CaPtGe in Imm2, (100) surface, 8.6 Å film
functional: r²SCAN
⟨dNN⟩: 2.644 Å
film thickness (nucleus to nucleus): 6.688 Å
shortest interatomic distance d_min: 2.433 Å

Ti2ZnAl3 in P6_3/mmc, (10-10) facet, 13.3 Å thick film
functional: r²SCAN
⟨dNN⟩: 2.625 Å
film thickness (nucleus to nucleus): 12.35 Å
shortest interatomic distance d_min: 2.399 Å

RuNi8 in I4/mmm, (101) facet, 12.7 Å thick film
functional: r²SCAN
⟨dNN⟩: 2.429 Å
film thickness (nucleus to nucleus): 11.48 Å
shortest interatomic distance d_min: 2.369 Å

InGaP2 in R-3m, (11-20) facet, 9.9 Å thick film
functional: HSE
⟨dNN⟩: 2.323 Å
film thickness (nucleus to nucleus): 8.813 Å
shortest interatomic distance d_min: 2.175 Å

Sc3Ru2Cu in P4/mmm, (110) surface, 4.5 Å film
functional: r²SCAN
⟨dNN⟩: 2.588 Å
film thickness (nucleus to nucleus): 2.373 Å
shortest interatomic distance d_min: 2.559 Å

ScPtSn, thin film exposing the (110) face, ≈9 Å thick, Pt → Pd substitution at the outermost Pt sites
functional: GGA-PBEsol
⟨dNN⟩: 2.645 Å
height difference Δz between the highest and lowest atoms: 6.697 Å
distance from a substituted site to the nearest host atom in the film: 2.641 Å

Mo2Si3C5 in Imm2, (010) facet, 22.9 Å thick film
functional: r²SCAN
⟨dNN⟩: 1.900 Å
film thickness (nucleus to nucleus): 21.86 Å
shortest interatomic distance d_min: 1.794 Å

FePd2Ni6 in C2/m, (010) surface, 3.6 Å film
functional: r²SCAN
⟨dNN⟩: 2.391 Å
film thickness (nucleus to nucleus): 2.498 Å
shortest interatomic distance d_min: 2.278 Å

BaGa5, thin film exposing the (10-10) face, ≈8 Å thick, Ga → Au substitution at the outermost Ga sites
functional: GGA-PBEsol
⟨dNN⟩: 2.651 Å
height difference Δz between the highest and lowest atoms: 5.971 Å
distance from a substituted site to the nearest host atom in the film: 2.520 Å

MgSc2Ir in P4/mmm, (110) facet, 17.6 Å thick film
functional: r²SCAN
⟨dNN⟩: 2.798 Å
film thickness (nucleus to nucleus): 15.99 Å
shortest interatomic distance d_min: 2.600 Å

Ti2Ag3 in P4/nmm, (100) facet, 6.7 Å thick film
functional: r²SCAN
⟨dNN⟩: 2.750 Å
film thickness (nucleus to nucleus): 5.234 Å
shortest interatomic distance d_min: 2.676 Å

BaSrO2 in P-6m2, (11-20) facet, 9.1 Å thick film
functional: r²SCAN
⟨dNN⟩: 2.489 Å
film thickness (nucleus to nucleus): 7.626 Å
shortest interatomic distance d_min: 2.394 Å